Computed values

We ran HSE06 + spin-orbit coupling on a MgSe₀.₈₇₅Te₀.₁₂₅/MgSe heterostructure, pseudomorphic on MgSe₀.₉₃₇₅Te₀.₀₆₂₅(001) and found that its conduction band step from MgSe₀.₈₇₅Te₀.₁₂₅ to MgSe is 0.005 eV, its valence band step from MgSe to MgSe₀.₈₇₅Te₀.₁₂₅ is 0.413 eV, its computed energy gap of MgSe₀.₈₇₅Te₀.₁₂₅ is 3.075 eV and its computed energy gap of MgSe is 3.493 eV.
When HfPb on amorphous Al2O3 is calculated with r2SCAN with HSE06 band edges (remark: a learned potential made the glass; doubtful), the barrier height Φ_Bp is 4.254 eV.
When TaN-terminated ε-Fe2N-structured Ta₂N(112̄1) with an Al(111) overlayer is calculated with r2SCAN+rVV10, the interfacial separation is 2.22 Å.
When MoC(112̄0) (P6̄m2)/HfZrO₄(102̄) (P2₁) [ferroelectric hafnia (210)] is calculated with r2SCAN+rVV10, the shortest interfacial contact distance is 1.99 Å and the interfacial dipole is 0.56 eV.
We ran r2SCAN+rVV10 on the AgAlSe₂(101) (I4̄2d)/AgGaS₂(101) (I4̄2d) heterojunction (remark: not checked against measurements) and found that its valence band step from AgGaS₂ to AgAlSe₂ is 0.13 eV and its conduction band step from AgGaS₂ to AgAlSe₂ is 0.32 eV.
We ran r2SCAN+rVV10 with HSE06 band edges on the HfO₂(110) (Fm3̄m)/IrF₃(101̄4) (R3̄c) heterojunction and found that its valence band step from IrF₃ to HfO₂ is -1.24 eV and its conduction band step from IrF₃ to HfO₂ is 0.96 eV.
When the VNi₃/ZnO(101̄0) metal-semiconductor junction is calculated with r2SCAN with HSE06 band edges (remark: this method failed its lab check), the barrier height Φ_Bn is -0.05 eV and the barrier height Φ_Bp is 2.55 eV.
We ran r2SCAN+rVV10 with HSE06 band edges on the YNi₂(111) (Fd3̄m)/SiSe₂(010) (Ibam) contact (remark: this method failed a lab check: a barrier's change between two metals on one substrate) and found that its barrier height Φ_Bn is 0.57 eV and its barrier height Φ_Bp is 2.09 eV.
When Ti₂GaC(0001) (P6₃/mmc)/Ga₂AsP(100) (P4̄m2) [zincblende (110)] is calculated with r2SCAN+rVV10, the shortest interfacial contact distance is 2.41 Å and the interfacial dipole is 0.30 eV.
When PtSi on AlGaAs2(001) is calculated with r2SCAN with HSE06 band edges (remark: this method failed a lab check: a barrier's change between two contacts on one III–V crystal; this method failed a lab check: a barrier's change between two nitrides or other such compounds on Si or Ge), the barrier height Φ_Bn is 0.93 eV and the barrier height Φ_Bp is 0.81 eV.
When BiOBr monolayer contacted by IrO₂(110) is calculated with r2SCAN+rVV10 (remark: the sheet didn't stay whole), the W_ad (unrelaxed) is 0.707 J m⁻², the interfacial spacing is 1.888 Å, the work function Φ of the contact is 5.978 eV and the vacuum level shift on adding the 2D layer is -1.168 eV.
We ran r2SCAN+rVV10 on Pmmn Ag3Sn(100) on Pbcn CaNb2O6(100) (remark: this method failed a lab check: work of separation) and found that its ideal work of separation (W_sep) is 0.59 J m⁻².
When Al₄C₃(0001) (R3̄m)/MoS₂(0001) (R3m) is calculated with r2SCAN+rVV10, the ideal work of separation (W_sep) is 0.78 J m⁻², the shortest interfacial contact distance is 2.61 Å and the interfacial dipole is -1.19 eV.
When Fd-3m Bi2Ir2O7(100) on I-42m NiSi3P4(100) is calculated with r2SCAN+rVV10 with HSE06 band edges (remark: this method failed a lab check: a barrier's change between two metals on one substrate), the barrier height Φ_Bn is 0.57 eV and the barrier height Φ_Bp is 0.35 eV.
We ran r2SCAN+rVV10 with HSE06 band edges on wurtzite-structured BeO(101̄0) with a Ni(001) overlayer and found that its barrier height Φ_Bn is 5.22 eV.
We ran r2SCAN+rVV10 with HSE06 band edges on the ScAl₃N₄(010) (Cm) [wurtzite (11-20)]/GeO₂(101̄0) (P3₁21) heterojunction and found that its valence band step from GeO₂ to ScAl₃N₄ is 1.38 eV and its conduction band step from GeO₂ to ScAl₃N₄ is 0.99 eV.
When a KTaO₃/Ba₀.₅Sr₀.₅Zr₀.₅Sn₀.₅O₃ heterostructure, pseudomorphic on PrScO₃(001) is calculated with a dielectric-dependent hybrid + spin-orbit coupling, the valence band step from Ba₀.₅Sr₀.₅Zr₀.₅Sn₀.₅O₃ to KTaO₃ is 0.459 eV, the computed energy gap of KTaO₃ is 3.677 eV and the computed energy gap of Ba₀.₅Sr₀.₅Zr₀.₅Sn₀.₅O₃ is 6.722 eV.
We ran HSE06 on interstitial Cl at the In₀.₂₅Ga₀.₇₅N/GaN(0001) interface (areal density 2.85 × 10¹⁴ cm⁻²) and found that its segregation energy from bulk GaN is -1.11 eV, its segregation energy from bulk In₀.₂₅Ga₀.₇₅N is -0.28 eV, its dopant energy in bulk In₀.₂₅Ga₀.₇₅N relative to bulk GaN is -0.83 eV and its change in band lineup (In₀.₂₅Ga₀.₇₅N minus GaN) is 1.00 eV.
We ran r2SCAN with HSE06 band edges on ZrGa2 on GaN(000-1) (remark: this method failed its lab check) and found that its barrier height Φ_Bn is 0.27 eV and its barrier height Φ_Bp is 2.89 eV.
We ran r2SCAN on the TaSi₂/Ga₂AsP(110) metal-semiconductor junction and found that its interface energy per unit area is 1.50 J m⁻².
We ran r2SCAN+rVV10 with HSE06 band edges on β-NaFeO2-structured MgSiN₂(100) with a Ba(110) overlayer and found that its barrier height Φ_Bn is 2.59 eV.
When Ag(110) contact on GaAs(110) with Ga replaced by Mg at the interface (areal density 0.73 × 10¹⁴ cm⁻²) is calculated with r2SCAN (remark: the reference site may not be converged; an idealized interface; this method failed its lab check on Si and Ge), the segregation energy from bulk GaAs is -0.61 eV.
When RuAl(110) (Pm3̄m)/Y₃GaO₆(110) (Cmc2₁) is calculated with r2SCAN+rVV10 (remark: this method failed a lab check: work of separation), the ideal work of separation (W_sep) is 1.32 J m⁻².
We ran r2SCAN+rVV10 on shcherbinaite-structured V₂O₅(001) with a Fe(110) overlayer (remark: this method failed a lab check: a work of adhesion's change between two substrates) and found that its separation work is 2.03 J m⁻², its work of adhesion (capped at twice the metal surface energy) is 2.03 J m⁻² and its wetting angle is 107 deg.
We ran r2SCAN on the Ta₂Si/InAlP₂(001) metal-semiconductor junction and found that its interface energy per unit area is 1.03 J m⁻².
We ran r2SCAN with HSE06 band edges on the Fe₃Pt/GaN(101̄0) metal-semiconductor junction (remark: this method failed its lab check) and found that its barrier height Φ_Bn is 0.87 eV and its barrier height Φ_Bp is 2.28 eV.
We ran r2SCAN+rVV10 with HSE06 band edges on the CaO₂H₂(0001) (P3̄m1)/CaTe(100) (Fm3̄m) heterojunction and found that its valence band step from CaTe to CaO₂H₂ is -3.07 eV and its conduction band step from CaTe to CaO₂H₂ is 1.05 eV.
We ran HSE06 with r2SCAN's spin-orbit shift on MoSeTe on ZnPS3 and found that its computed energy gap of ZnPS₃ is 3.430 eV and its computed energy gap of MoSeTe is 1.592 eV.
We ran r2SCAN+rVV10 on ZnAs₂(010) (P2₁/c)/CaCl₂(100) (Pnnm) and found that its ideal work of separation (W_sep) is 0.49 J m⁻², its shortest interfacial contact distance is 2.30 Å and its interfacial dipole is -0.22 eV.
We ran r2SCAN+rVV10 on TiSi₂(111) (Fddd)/HfS₃(001) (P2₁/m) and found that its shortest interfacial contact distance is 2.31 Å and its interfacial dipole is -0.23 eV.
We ran r2SCAN+rVV10 with dielectric-dependent hybrid r2SCAN band edges on F-43m AlAs(110) on I-42d CuAlSe2(110), fit 3 (remark: this method missed its lab check) and found that its valence band step from CuAlSe₂ to AlAs is 0.20 eV and its conduction band step from CuAlSe₂ to AlAs is -0.12 eV.
When a-Al₀.₆Si₀.₄O₁.₇ on a 4H-SiC substrate is calculated with dielectric-dependent PBE0 (remark: a learned potential made the glass), the computed insulator band gap is 8.139 eV.